ωB97X-D3(BJ) gives gaseous NiPr⁺ (doublet, rearranged, cation of: isopropylnitrene) a shortest C-H distance of 1.088 Å, a shortest C-C distance of 1.496 Å and a shortest C-N distance of 1.239 Å.
ωB97X-D3(BJ) gives gaseous C2H5Br⁻ (doublet, in loosely held pieces, anion of: bromoethane) a shortest C-H distance of 1.083 Å and a C-C distance of 1.487 Å.
ωB97X-D3(BJ) gives gaseous acnac⁺ (singlet, rearranged, cation of: the neutral radical of the 4-methylamino-3-penten-2-onato ligand) a shortest C-H distance of 1.088 Å, a shortest C-N distance of 1.322 Å, a shortest C-C distance of 1.371 Å and a shortest C-O distance of 1.351 Å.
ωB97X-D3(BJ) predicts that gaseous hmds⁺ (singlet, rearranged, cation of: bis(trimethylsilyl)aminyl radical) has a shortest C-H distance of 1.098 Å, a shortest Si-C distance of 1.833 Å and a shortest Si-N distance of 1.644 Å.
ωB97X-D3(BJ) predicts that gaseous CHF2OCH3⁻ (doublet, in loosely held pieces, anion of: difluoromethyl methyl ether) (remark: the ion is at best metastable) has a shortest C-H distance of 1.083 Å, a shortest C-O distance of 1.235 Å and a shortest C-F distance of 1.478 Å.
PBE0-D3(BJ) predicts that gaseous HiPr-amd (HiPr-amd: N,N'-diisopropylacetamidine) has a shortest C-H distance of 1.090 Å, a longest C-H distance of 1.10 Å, a shortest C-C distance of 1.510 Å, a longest C-C distance of 1.52 Å, a shortest C-N distance of 1.270 Å and a longest C-N distance of 1.45 Å.
PBE0-D3(BJ) predicts that gaseous CH3C(CH2)NCCH2 has a shortest C-H distance of 1.080 Å, a longest C-H distance of 1.09 Å, a shortest C-C distance of 1.310 Å, a longest C-C distance of 1.49 Å, a shortest C-N distance of 1.220 Å and a longest C-N distance of 1.41 Å.
PBE0-D3(BJ) gives gaseous CH3OH a shortest C-H distance of 1.090 Å, a longest C-H distance of 1.10 Å, a C-O distance of 1.41 Å and a O-H distance of 0.96 Å.
ωB97X-D3(BJ) predicts that gaseous AcOnBu⁻ (doublet, in loosely held pieces, anion of: butyl acetate) (remark: the ion is at best metastable) has a shortest C-H distance of 1.095 Å, a shortest C-C distance of 1.491 Å and a shortest C-O distance of 1.257 Å.
PBE0-D3(BJ) gives gaseous SiI3N(CH3)2 a shortest C-H distance of 1.090 Å, a longest C-H distance of 1.10 Å, a C-N distance of 1.45 Å, a Si-N distance of 1.70 Å, a shortest Si-I distance of 2.440 Å and a longest Si-I distance of 2.46 Å.
ωB97X-D3(BJ) predicts that gaseous acac⁺ (singlet, rearranged, cation of: the neutral radical of the acetylacetonato ligand) has a shortest C-H distance of 1.097 Å, a shortest C-C distance of 1.443 Å and a shortest C-O distance of 1.204 Å.
ωB97X-D3(BJ) gives gaseous CH3Cl⁻ (doublet, in loosely held pieces, anion of: chloromethane) a shortest C-H distance of 1.089 Å and a C-Cl distance of 3.683 Å.
PBE0-D3(BJ) gives gaseous SiCl3OCH(CH3)2 a shortest C-H distance of 1.090 Å, a longest C-H distance of 1.10 Å, a C-C distance of 1.51 Å, a C-O distance of 1.44 Å, a Si-O distance of 1.60 Å and a shortest Si-Cl distance of 2.020 Å.
PBE0-D3(BJ) predicts that gaseous iPr-dad (iPr-dad: 1,4-diisopropyl-1,4-diazabutadiene) has a shortest C-H distance of 1.090 Å, a longest C-H distance of 1.10 Å, a shortest C-C distance of 1.460 Å, a longest C-C distance of 1.52 Å, a shortest C-N distance of 1.260 Å and a longest C-N distance of 1.45 Å.
ωB97X-D3(BJ) gives gaseous dmamp⁺ (singlet, rearranged, cation of: 1-dimethylamino-2-methyl-2-propoxyl radical) a shortest C-H distance of 1.092 Å, a shortest C-N distance of 1.273 Å, a shortest C-C distance of 1.530 Å and a shortest C-O distance of 1.430 Å.
PBE0-D3(BJ) gives gaseous SiCl3N(C(CH3)(NCH(CH3)2))(CH(CH3)2) a shortest C-H distance of 1.090 Å, a longest C-H distance of 1.10 Å, a shortest C-C distance of 1.480 Å, a longest C-C distance of 1.52 Å, a shortest C-N distance of 1.300 Å and a longest C-N distance of 1.45 Å.
PBE0-D3(BJ) predicts that gaseous CHCCHCCHCHO has a shortest C-H distance of 1.060 Å, a longest C-H distance of 1.11 Å, a shortest C-C distance of 1.200 Å, a longest C-C distance of 1.48 Å and a C-O distance of 1.20 Å.
PBE0-D3(BJ) gives gaseous CH3CHNH a shortest C-H distance of 1.090 Å, a longest C-H distance of 1.10 Å, a C-C distance of 1.49 Å, a C-N distance of 1.26 Å and a N-H distance of 1.02 Å.
ωB97X-D3(BJ) gives gaseous C2F5CH=CH2⁻ (doublet, much stretched, anion of: 3,3,4,4,4-pentafluoro-1-butene) (remark: the ion is at best metastable) a shortest C-H distance of 1.084 Å, a shortest C-C distance of 1.371 Å and a shortest C-F distance of 1.344 Å.
PBE0-D3(BJ) predicts that gaseous cyclo[C(CH2CH3)(SiCl3)CHCHCHCH] has a shortest C-H distance of 1.080 Å, a longest C-H distance of 1.09 Å, a shortest C-C distance of 1.350 Å, a longest C-C distance of 1.53 Å, a Si-C distance of 1.89 Å and a shortest Si-Cl distance of 2.030 Å.
ωB97X-D3(BJ) predicts that gaseous pyrimidine⁺ (doublet, rearranged, cation of: pyrimidine) has a shortest C-H distance of 1.082 Å, a shortest C-C distance of 1.375 Å and a shortest C-N distance of 1.261 Å.
PBE0-D3(BJ) gives gaseous CH2NCCH a shortest C-H distance of 1.060 Å, a longest C-H distance of 1.09 Å, a C-C distance of 1.20 Å, a shortest C-N distance of 1.270 Å and a longest C-N distance of 1.33 Å.
PBE0-D3(BJ) gives gaseous cyclo[CH(CH(CH3)2)CH2CH2CH(CH3)CH2CH2] a shortest C-H distance of 1.090 Å, a longest C-H distance of 1.10 Å, a shortest C-C distance of 1.520 Å and a longest C-C distance of 1.54 Å.
PBE0-D3(BJ) gives gaseous CH3CH(CH3)NCH2 a shortest C-H distance of 1.090 Å, a longest C-H distance of 1.10 Å, a shortest C-N distance of 1.260 Å, a longest C-N distance of 1.45 Å and a C-C distance of 1.52 Å.